tetragonal Sr$_{4}$LaAsSe$_{4}$(120) surface (space group P4$_{2}$/m) by r2SCAN+rVV10 => IP 3.73 eV
monoclinic Ba$_{2}$Si$_{3}$O$_{8}$ (dibarium trisilicate) (space group P2$_{1}$), (102)-oriented surface by r²SCAN => IP 3.91 eV
Ba2PdO3 (space group Immm), (001) surface by r2SCAN+rVV10 => IP 2.41 eV
AgCN (space group R3m), (11-20) surface by r2SCAN+rVV10 => IP 6.26 eV
CoAlO3 (space group R-3), (01-12) surface, no spin by r²SCAN => IP 5.74 eV
monoclinic ordered Mg$_{0.5}$Cd$_{0.5}$Te$_{0.75}$Se$_{0.25}$(101) surface (space group C2) by r2SCAN+rVV10 => IP 5.94 eV
trigonal Pt$_{2}$SnO$_{6}$(0001) surface (space group P$\bar{3}$1m) by r2SCAN+rVV10 => IP 7.62 eV
monoclinic TlGaI$_{4}$(011) surface (space group P2$_{1}$/c) by r2SCAN+rVV10 => IP 6.56 eV
Li2CuO2 (space group Immm), (101) surface by r2SCAN+U => IP 3.66 eV
monoclinic Li$_{2}$Mg$_{2}$Hg$_{3}$Al$_{2}$S$_{9}$(010) surface (space group Cm) by r2SCAN+rVV10 => IP 6.27 eV
BaCaBe4N4 (space group P4/nbm), (001) surface by r²SCAN => IP 1.09 eV
LaBiO4 (space group P2/c), (11-1) surface by r²SCAN => IP 6.83 eV
hexagonal CsHfReN$_{4}$(11$\bar{2}$0) surface (space group P6$_{3}$) by r2SCAN+rVV10 => IP 4.62 eV
rhombohedral Ge$_{2}$TeI$_{2}$(0001) surface (space group R$\bar{3}$m) by r2SCAN+rVV10 => IP 5.42 eV
LaScO3 (space group R3c), (11-20) surface by r²SCAN => IP 5.96 eV
tetragonal SeO$_{2}$ (selenious anhydride) (space group P4$_{2}$/mbc), (201)-oriented surface by r2SCAN+rVV10 => IP 7.81 eV
orthorhombic BaAg$_{2}$SiO$_{4}$(010) surface (space group I222) by r²SCAN => IP 5.18 eV
orthorhombic K$_{2}$ZnSe$_{2}$(010) surface (space group Ibam) by r²SCAN => IP 3.97 eV
tetragonal Hg$_{4}$BeSe$_{5}$(100) surface (space group I$\bar{4}$) by r²SCAN => IP 5.48 eV
orthorhombic SrO$_{3}$(100) surface (space group Aea2) by r²SCAN => IP 4.31 eV
SrZnO2 (space group I-42d), (110) surface by r²SCAN => IP 3.87 eV
CuAl2BO6 (space group Pnma), (101) surface by r2SCAN+U => IP 7.17 eV
Cs2HfO3 (space group Cmce), (010) surface by r2SCAN+rVV10 => IP 3.79 eV
tetragonal ordered ZnTe$_{0.25}$Se$_{0.5}$S$_{0.25}$(102) surface (space group I$\bar{4}$2m) by r²SCAN => IP 5.86 eV
tetragonal BeGa$_{2}$SiN$_{4}$(102) surface (space group I$\bar{4}$2m) by r²SCAN => IP 5.51 eV
LuGeSe3 (space group P-31c), (0001) surface by r2SCAN+rVV10 => IP 6.52 eV
samarium monoaluminate perovskite(121) surface by r²SCAN (remark: 4f levels left out) => IP 6.68 eV
monoclinic In$_{3}$BiTe(10$\bar{1}$) surface (space group P2$_{1}$/m) by r2SCAN+rVV10 => IP 3.98 eV
tetragonal Sc$_{5}$N$_{7}$(001) surface (space group P4/mmm) by r²SCAN => IP 3.57 eV
Ca2Zr3O8 (space group P-1), (02-1) surface by r²SCAN => IP 6.47 eV
orthorhombic Zn$_{2}$TaN$_{3}$(100) surface (space group Cmc2$_{1}$) by r²SCAN => IP 5.75 eV
rhombohedral CuTaO$_{3}$(0001) surface (space group R$\bar{3}$) by r²SCAN => IP 4.78 eV